Computed values

| Formula | System | Theory | Remark | Orders of magnitude by which uptake on Cu(111) is faster than on SiOCH at 250 °C | Orders of magnitude by which uptake on Cu(111) is faster than on SiOCH at 350 °C |
|---|---|---|---|---|---|
| uncovered Cu(111) compared with a SiOCH surrogate, methylated amorphous SiO2 carrying 2.8 Si-bound CH3 and 1.4 OH per nm² | initial uptake of bis(ethylcyclopentadienyl)ruthenium after the inhibitor aniline (100 Pa; a layer with a one-molecule gap in each cell wherever it stays), p_precursor = 10 Pa | transition-state theory on r2SCAN+rVV10 (no better than guessing on published processes) | this method missed its lab check on sticking probabilities; first steps on ideal surfaces, not a film's selectivity; one patch of a glass that a learned potential made; the slab may have a lower form; this approach missed its lab check on selectivity; uptake on Cu(111) is rough; uptake on SiOCH is rough | 0.2 | 12.6 |